An H on metal at an O vacancy holding one H (charge -1; with two electrons trapped on metals) in a-InGaZnO₄ (low density, 4.75 g/cc) was studied in DFT (r2SCAN) (remark: such values missed their lab check, which had only other elements; a learned potential made the glass; some sites may ionize in a larger cell; some sites aren't minima in HSE06; some sites include a lasting rearrangement of the glass; most sites are probably less stable than at charge +1), where its size of the quadrupole coupling C_Q of ²H (mean over the 4 sites where it's bonded to 1 In and 1 Ga) equals 0.078 MHz and its size of the quadrupole coupling C_Q of ²H (mean over the 3 sites where it's bonded to 1 In and 1 Zn) equals 0.063 MHz.